nickel copper silicide (Ni₂CuSi₄) [No. 166] | r2SCAN meta-GGA | net moment: 0.00 μB/atom
manganese cobalt antimonide (Mn₃CoSb₅) [No. 156] | r2SCAN+rVV10 (remark: the magnetic order is undecided) | net moment: 1.31 μB/atom
barium aluminum rhodium oxide (BaAlRhO₄) [No. 13] | r2SCAN meta-GGA | net moment: 0.00 μB/atom
SrB2O3(OH)2 [P21/c] | optB86b-vdW | net moment: 0.00 μB/atom